Computed values

H:Si(111) surface, reaction SiCl4(g) + H* → SiCl3* + HCl(g) (exchange with a surface group; the two bonds swap partners) at a surface Si atom, 1.15 nm² cell | r²SCAN+rVV10 | out-of-plane dipole moment change per cell from the starting surface to the transition state (outward positive): -0.31 e Å | Hirshfeld partial charge of the reacting H at the TS: -0.04 e | Hirshfeld partial charge of the reacting Cl at the TS: -0.17 e | difference in surface-normal dipole per cell, reacted surface without any gaseous product minus the step's starting surface (positive towards the vacuum): -0.20 e Å
Ge(111) surface with each topmost Ge atom bonded to one H atom, etch step (*Ge)3GeH + H2O(g) → (*Ge)3Ge(OH) + H2(g) (H2O replacing H), 1.25 nm² cell | r²SCAN+rVV10 | change in surface-normal dipole per cell at the TS vs. the pre-reaction surface (outward positive): 0.01 e Å | Hirshfeld charge of the reacting Ge in the TS: 0.15 e | Hirshfeld charge of the reacting O in the TS: -0.23 e | shift in the out-of-plane dipole per cell relative to the pre-step surface (positive toward vacuum, after reaction and loss of any volatile product): -0.05 e Å
a-InGaZnO₄ at a surface coverage of 6.9 OH/nm², reaction O-H* + AlMe2(OiPr) → O-AlMe(OiPr)* + CH4 (first ligand exchange), 1.16 nm² cell | r²SCAN+rVV10 (remark: one patch of a glass that a learned potential made) | difference in surface-normal dipole per cell, reacted surface without any gaseous product minus the step's starting surface (positive towards the vacuum): 0.02 e Å
α-cristobalite SiO₂(101) slab terminated by 4.9 single Si–OH groups per nm² of surface, etch step (*O)3Hf(OH) + HF(g) → (*O)3HfF + H2O(g) (HF replacing OH; Hf in place of the reacting Si atom), 1.63 nm² cell | r²SCAN+rVV10 (remark: the saddle covers only a later part of the step) | change in surface-normal dipole per cell at the TS vs. the pre-reaction surface (outward positive): -0.08 e Å
TiO₂(101) (anatase, clean surface), etch step COF2(g) → COF (on 1 O and 1 Ti) + F (on 1 Ti) (COF2 breaking its C-F bond), 1.16 nm² cell | r²SCAN+rVV10 (remark: the saddle covers only a later part of the step) | change in surface-normal dipole per cell at the TS vs. the pre-reaction surface (outward positive): -0.29 e Å
β-Si3N4(0001) with 6.0 NH2 and 6.0 NH per nm², etch step (*N)2(*NH)SiF + NH3(g) → (*N)2SiF(NH2)···*NH2 (NH3 adding across the Si-N back bond (to *NH)), 1.50 nm² cell | r²SCAN+rVV10 | Δμ⊥ per cell (initial surface → adsorbed products, outward positive): 0.14 e Å
bare (111) surface of cubic bixbyite In₂O₃, etch step CH3F(g) → CH3 (on 1 O) + F (on 2 In) (CH3F breaking its C-F bond), 1.78 nm² cell | r²SCAN+rVV10 | Δμ⊥ per cell (initial surface → adsorbed products, outward positive): 0.15 e Å
Si₀.₅Ge₀.₅(100) surface with OH on the Si atom and H on the Ge atom of every dimer, on alternating sides of the dimer row, etch step (*Ge)(*GeH)(*Si)Si(OH) + H2O(g) + H2O(g) → (*Ge)(*Si)Si(OH)2 + *GeH2 + H2O(g) (H2O breaking the Si-Ge dimer bond, with a second H2O as the proton's relay), at the Si that starts bonded to O at 1.66, Si at 2.36, Ge at 2.40 and Ge at 2.46 Å, whose 2.46 Å bond breaks, 1.22 nm² cell | r²SCAN+rVV10 (remark: one random arrangement of the alloy) | change in surface-normal dipole per cell at the TS vs. the pre-reaction surface (outward positive): 0.28 e Å | Hirshfeld charge of the reacting Si in the TS: 0.28 e | Hirshfeld charge of the reacting Ge in the TS: -0.08 e | shift in the out-of-plane dipole per cell relative to the pre-step surface (positive toward vacuum, after reaction and loss of any volatile product): -0.05 e Å